- cubic Ca3H8La in Pm-3m, wavelength: 633, thickness: 10: r2SCAN, from the optical spectrum ωp,intra 2.68 eV